DFT results

K2Na3LiSb2 [P-4m2]
functional: DFT (r2SCAN)
formation energy: -0.59 eV atom⁻¹